DFT results

compound  symmetry  system  functional  remark  result
Ca₂FePt₃Si₄  P-4m2, #115  -  r2SCAN meta-GGA  -  main component Vzz of the EFG tensor at Fe 0.96 ×10²¹ V/m²
Fe₂MnSn₃  Cmmm, #65  -  r²SCAN + SOC  -  μ_orb of Mn (spins ∥ a) 0.027 μ_B; μ_orb of Fe (spins ∥ a) 0.068 μ_B; orbital magnetic moment of manganese with spins along the b axis 0.013 μ_B; orbital magnetic moment of iron with spins along the b axis 0.071 μ_B
Ag₂RhSe₆V₂  P-1, #2  -  r2SCAN meta-GGA  -  volume 22.8 Å3/atom
BiC₂Y₄  Cmcm, #63  -  r2SCAN meta-GGA  -  volume 22.1 Å3/atom
F₆NaRb₄  R-3c, #167  -  r2SCAN meta-GGA  -  magnon stiffness 352 meV Å²; Aex 0.66 pJ/m
BCrZr  P4/nmm, #129  -  r2SCAN meta-GGA  -  B/G 2.12
NiSe₂Y₃  Immm, #71  -  r2SCAN meta-GGA  -  main component Vzz of the EFG tensor at Ni -4.37 ×10²¹ V/m²; quadrupole asymmetry parameter for nickel 0.16; magnitude of CQ(Ni) 17.1 MHz; position of the highest-frequency peak in the nickel NQR spectrum 8.59 MHz; main component Vzz of the EFG tensor at Se 2.99 ×10²¹ V/m²; quadrupole asymmetry parameter for selenium 0.48
Ag₂BiGaS₄  Pmn2₁, #31  -  r²SCAN shifted to the HSE06 gap + SOC  -  589 nm absorption coefficient due to k-conserving transitions 4.9 per μm
BCaFrO₃  P2₁3, #198  T = 300 K  r2SCAN meta-GGA  -  percent of heat-carrying phonon scattering due to four-phonon processes 7; percentage of κ_lat carried by phonon coherences 16
Hf3AuC  Cmcm  -  r2SCAN meta-GGA  -  main component Vzz of the EFG tensor at Au 32.5 ×10²¹ V/m²; quadrupole asymmetry parameter for gold 0.58; magnitude of CQ(Au) 429 MHz; position of the highest-frequency peak in the gold NQR spectrum 227 MHz; quadrupole asymmetry parameter for carbon 0.59
Ge₂Ir₄La  P4₂/mnm, #136  -  r2SCAN meta-GGA  -  main component Vzz of the EFG tensor at Ir -9.95 ×10²¹ V/m²; quadrupole asymmetry parameter for iridium 0.09
poitevinite (CuSO₄·H₂O)  -  T = 300 K  r2SCAN meta-GGA  -  percent of heat-carrying phonon scattering due to four-phonon processes 14; percentage of κ_lat carried by phonon coherences 12
Al₃Co₂CuZr₃  P-62m, #189  -  r2SCAN meta-GGA  -  paramagnetic Curie temperature θp -67 K; width of the magnon spectrum 709 meV; maximum magnon velocity v_max 170 km/s; slowest magnon speed 120 km/s
AuBr₃Fr  I4/mmm, #139  -  r²SCAN+rVV10 shifted to the HSE06 gap  -  589 nm absorption coefficient due to k-conserving transitions 37 per μm
La₆PtRh₃  P2₁/m, #11  -  r2SCAN meta-GGA  -  main component Vzz of the EFG tensor at Pt -14.2 ×10²¹ V/m²; quadrupole asymmetry parameter for platinum 0.06
Br₈CeCsHg₂  P-1, #2  -  r²SCAN+rVV10  -  main component Vzz of the EFG tensor at Hg -34.3 ×10²¹ V/m²; quadrupole asymmetry parameter for mercury 0.34
AuNiO₂  R-3m, #166  -  r2SCAN meta-GGA  -  Curie point 176 K; mean-field transition temperature TMF 200 K; paramagnetic Curie temperature θp 200 K; width of the magnon spectrum 138 meV
Ir4Si5  P21/m  holes  r²SCAN + SOC  The undoped crystal's own electrons and holes change the coefficient by 10 μV/K or more up to 10²¹ per cm³ at 300 K, up to 10²¹ at 600 K and up to 10²¹ at 900 K, and the second set's often at heavier doping and lower temperature too. Those values, of which some even have their sign reversed, hang on the overlap, and on giving electrons and holes the same relaxation time. HSE06 gives these bands no gap  Seebeck coefficient (1e+18 cm⁻³ doping, 600 K) -2 uV/K; Seebeck coefficient (1e+19 cm⁻³ doping, 600 K) -2 uV/K; Seebeck coefficient (1e+21 cm⁻³ doping, 600 K) -4 uV/K
K₃N₆NpPa₂  C2/m, #12  -  r2SCAN meta-GGA  -  energy above the convex hull 27 meV/atom
low-temperature clinopyroxene LiO₆Si₂V  -  -  r²SCAN + SOC  -  anisotropy constant K 0.0095 MJ/m³; magnetic anisotropy energy (MAE) 0.0061 meV per magnetic atom
Rh2MnAl  P4/mmm  -  r²SCAN + SOC  -  Mn orbital moment for magnetization along [1 −1 0] 0.017 μ_B; m_orb(Mn) for M ∥ c 0.016 μ_B
YRu2IrC  P4/mmm  -  r2SCAN meta-GGA  -  main component Vzz of the EFG tensor at Ru 3.09 ×10²¹ V/m²; quadrupole asymmetry parameter for ruthenium 0.01; magnitude of CQ(Ru) 34.3 MHz
NbVCrFe  F-43m  -  r2SCAN meta-GGA  -  magnon stiffness 3040 meV Å²; Aex 24 pJ/m
Ir₂LaMg₂  I4/mmm, #139  193Ir Mössbauer effect  r2SCAN meta-GGA  -  nuclear quadrupole splitting of Ir -1.03 mm/s; main component Vzz of the EFG tensor at Ir -6.66 ×10²¹ V/m²; quadrupole asymmetry parameter for iridium 0.00